Simulation summary

the Si adatom on Si-terminated MnP-type IrSi(011) (ideal cut, lowest-energy termination) was studied in r2SCAN + transition-state theory with r2SCAN vibrations (remark: this method missed its lab check on pure metals' adatoms; the perfect crystal would probably distort at 0 K; the crystal distorts easily, so it may depend on the cell; may not be converged with the cell's size), where its base-10 logarithm of the surface mass-transport coefficient δD in cm³ s⁻¹ across [100] at 100 °C, stoichiometric material equals -28.3, its base-10 logarithm of the surface mass-transport coefficient δD in cm³ s⁻¹ across [100] at 300 °C, stoichiometric material equals -22.0 and its base-10 logarithm of the surface mass-transport coefficient δD in cm³ s⁻¹ across [100] at 400 °C, stoichiometric material equals -20.2.